Calculated properties

Q: What does r2SCAN+U+rVV10 give for Mn<sub>2</sub>O<sub>2</sub>(SeO<sub>3</sub>) (P-1)?
A: The layer exfoliation energy is 26.8 meV/Å² and the exfoliation energy excluding the vdW contribution is 11.5 meV/Å².

Q: What does r2SCAN+rVV10 give for VSe<sub>5</sub> (Cmcm)?
A: The layer exfoliation energy is 17.4 meV/Å².

Q: What does vdW-DF3-opt2 give for NbSCl (Pmmn)?
A: The layer exfoliation energy is 22.2 meV/Å².

Q: What does r2SCAN+D4 give for TaSe<sub>3</sub> (P2<sub>1</sub>/m)?
A: The layer exfoliation energy is 19.0 meV/Å² and the exfoliation energy excluding the vdW contribution is 5.8 meV/Å².

Task: estimate the vdW-DF3-opt2 result for 3R-WS<sub>2</sub>.
Answer: layer exfoliation energy 23.5 meV/Å²

Task: estimate the r2SCAN+rVV10 result for InTe<sub>2</sub> (P-3m1).
Answer: layer exfoliation energy 30.0 meV/Å² and exfoliation energy excluding the vdW contribution 16.4 meV/Å²

Task: estimate the r2SCAN+rVV10 result for Bi<sub>2</sub>Ge<sub>2</sub>S<sub>5</sub> (P-3m1).
Answer: layer exfoliation energy 17.9 meV/Å² and exfoliation energy excluding the vdW contribution 2.7 meV/Å²

Task: estimate the r2SCAN+rVV10 result for Sr2Pb4(OH)2S5 (R-3m).
Answer: layer exfoliation energy 22.6 meV/Å²